With HSE06 on r²SCAN+rVV10 geometries, we obtain for a bilayer of α-In2Se3-type Al2Se3 (fourfold side down) in AbBcA BaAcB stacking (stacking written from the bottom layer up, anion sites capitalized) (remark: not checked against measurements) a VBM with respect to the top-side vacuum level (at 0.24 of the way from Γ to M) of -7.111 eV, a VBM weight on layer 1 from the bottom of 0.00 %, a VBM weight on layer 2 from the bottom of 100 %, a conduction band minimum at M relative to the top vacuum level of -6.661 eV, a fraction of the CBM state localized on layer 1 from the bottom of 99 % and a fraction of the CBM state localized on layer 2 from the bottom of 1 %. Calculations on an In atom (bonded to 6 O; 2.93 Å from the defect) at an O vacancy with one H 2.3 Å away (charge -1; as H on metal; the missing O was bonded to 1 In and 2 Ga; the metals nearest to the vacant site are Ga at 1.5 Å, Zn at 1.6 Å, Zn at 2.3 Å, Ga at 2.5 Å and Ga at 3.0 Å) in amorphous-phase InGaZnO4 with HSE06 on r²SCAN geometries (remark: such values missed their lab check, which had only other elements; a learned potential made the glass; metals trap two of the electrons, and in HSE06 such forms are almost never as stable as charge +1; the sign means little, as η is near 1) yield an indium-115 quadrupolar coupling C_Q of 158 MHz. Calculations on GaAlAs2:Si (P-4m2, [Si] = 3.4×10²⁰ cm⁻³, 3.12% of Ga sites) (periodically doped ordered alloy, neutral impurities, r2SCAN cell parameters from before doping, excluding SOC) with TASK on r²SCAN geometries (remark: the same calculation in HSE06 missed its lab check; the band is ill-defined at some k-points; the sampled k-points may miss some valleys) yield a Fermi level relative to the valence band maximum of 2.284 eV, an electron optical effective mass of 0.287 m_e and a bare plasma energy of 1.28 eV. With r²SCAN+rVV10, we obtain for a metal-ferroelectric-metal stack of (001)-oriented Pca2_1 Hf0.5Zr0.5O2 and Si-terminated CoSi2(001) at zero bias (8 cation planes thick, ordered alloy, fluorite-type CoSi2 strained to fit the film, abrupt single-domain model, polarization counted from cubic fluorite, with 1/2 O added for each outermost cation at its top interface, polarized toward the top interface) (remark: not checked against measurements; the electrode is strained by up to 5.1%) an Ez in the film (+z along the out-of-plane polarization) of -2.4 MV/cm.